RPBE ΔSCF on r2SCAN+rVV10 geometries run on Mo(110), with half a layer of O in threefold hollows (2×1), surface Mo atom (bonded to O and 10 Mo, and to Cl of the adsorbate; 1.1 Å below the adsorbate-free surface's top heavy atom; one of 4 alike) beside reacted HfCl4 (split into Cl3Hf (on Mo and O) and Cl (on Mo)), coverage 0.89 per nm² (remark: its lab check passed, but had no case like this; other products may be lower) finished: Mo 3d5/2 BE (vs. E_F, one-point calibration to experiment) = 227.95 eV, molybdenum 3d5/2 core-electron binding energy shift (ΔCEBE) from the same level in the substrate = 0.06 eV